Task: estimate the r2SCAN on HSE06 geometries result for an Ir atom occupying a Hf lattice site in monoclinic hafnium oxide (charge -2, spin 1/2, about C1 symmetry, nucleus: O with 3 Hf at 2.04 to 2.13 Å, 3.03 Å from the atom with the most spin) (remark: this charge is never the stable one).
Answer: Voronoi spin population of the atom 0.010 electrons